At the derived from HSE06, and from the study of doping limits (r2SCAN, against HSE06's band edges) level, hexagonal InGaSe3 (space group P61) shows a width of the Fermi-level window between the doping limits of 1.88 eV. At the derived from HSE06, and from the study of doping limits (r2SCAN, against HSE06's band edges) level, CuGaTeS (space group Cc) shows a width of the Fermi-level window between the doping limits of 1.21 eV. According to derived from HSE06, and from the study of doping limits (r2SCAN, against HSE06's band edges), Sc2S3-type lutetium(III) selenide has a width of the Fermi-level window between the doping limits of 2.71 eV. According to derived from HSE06, and from the study of doping limits (r2SCAN, against HSE06's band edges), orthorhombic SrGeSe2 (space group Pmc21) has a width of the Fermi-level window between the doping limits of 1.30 eV. According to derived from HSE06, and from the study of doping limits (r2SCAN, against HSE06's band edges), RbGe3As3 (space group Pnma) has a width of the Fermi-level window between the doping limits of 0.47 eV. At the derived from HSE06, and from the study of doping limits (r2SCAN+rVV10, against HSE06's band edges) level, spinel cadmium aluminum selenide shows a width of the Fermi-level window between the doping limits of 1.37 eV. According to derived from HSE06, and from the study of doping limits (r2SCAN, against HSE06's band edges), orthorhombic Ga5As3Te3 (space group Pmm2) has a width of the Fermi-level window between the doping limits of 1.04 eV. At the derived from HSE06, and from the study of doping limits (r2SCAN, against HSE06's band edges) level, CuMg2GaSe4 (space group I-42m) shows a width of the Fermi-level window between the doping limits of 1.03 eV. According to derived from HSE06, and from the study of doping limits (r2SCAN, against HSE06's band edges), monoclinic LiBa2ReN4 (space group P21/m) has a width of the Fermi-level window between the doping limits of 2.73 eV. At the derived from HSE06, and from the study of doping limits (r2SCAN, against HSE06's band edges) level, monoclinic silver titanate (space group C2/c) shows a width of the Fermi-level window between the doping limits of 0.62 eV. At the derived from HSE06, and from the study of doping limits (r2SCAN, against HSE06's band edges) level, stannite Cu2CdSiTe4 (space group I-42m) shows a width of the Fermi-level window between the doping limits of 0.67 eV. According to derived from HSE06, and from the study of doping limits (r2SCAN, against HSE06's band edges), tetragonal CuMg2InSe4 (space group I-42m) has a width of the Fermi-level window between the doping limits of 1.00 eV. At the derived from HSE06, and from the study of doping limits (r2SCAN, against HSE06's band edges) level, orthorhombic digallium tritelluride (space group Imm2) shows a width of the Fermi-level window between the doping limits of 1.21 eV. According to derived from HSE06, and from the study of doping limits (r2SCAN+rVV10, against HSE06's band edges), tetragonal Ag2InGaTe4 (space group I-4) has a width of the Fermi-level window between the doping limits of 0.87 eV. According to derived from HSE06, and from the study of doping limits (r2SCAN, against HSE06's band edges), orthorhombic CdZn2O3 (space group Cmc21) has a width of the Fermi-level window between the doping limits of 3.32 eV. According to derived from HSE06, and from the study of doping limits (r2SCAN, against HSE06's band edges), double perovskite Sr2NdTaO6 has a width of the Fermi-level window between the doping limits of 2.66 eV. At the derived from HSE06, and from the study of doping limits (r2SCAN, against HSE06's band edges) level, tetragonal KMgSb (space group P4/nmm) shows a width of the Fermi-level window between the doping limits of 2.60 eV. At the derived from HSE06, and from the study of doping limits (r2SCAN, against HSE06's band edges) level, tetragonal Cd2OS (space group I-42d) shows a width of the Fermi-level window between the doping limits of 2.62 eV. According to derived from HSE06, and from the study of doping limits (r2SCAN, against HSE06's band edges), orthorhombic calcium titanium oxide has a width of the Fermi-level window between the doping limits of 3.63 eV. At the derived from HSE06, and from the study of doping limits (r2SCAN, against HSE06's band edges) level, SrPt4As6 (space group C2/c) shows a width of the Fermi-level window between the doping limits of 2.32 eV. According to derived from HSE06, and from the study of doping limits (r2SCAN+rVV10, against HSE06's band edges), KTlGeTe5 (space group I4/mcm) has a width of the Fermi-level window between the doping limits of 0.85 eV. According to derived from HSE06, and from the study of doping limits (r2SCAN+rVV10, against HSE06's band edges), CdSb4Se7 (space group P-3m1) has a width of the Fermi-level window between the doping limits of 0.25 eV. At the derived from HSE06, and from the study of doping limits (r2SCAN, against HSE06's band edges) level, Zn2BeO3 (space group Imm2) shows a width of the Fermi-level window between the doping limits of 4.02 eV. At the derived from HSE06, and from the study of doping limits (r2SCAN, against HSE06's band edges) level, tetragonal CuGa3As2Te2 (space group P-4m2) shows a width of the Fermi-level window between the doping limits of 1.00 eV.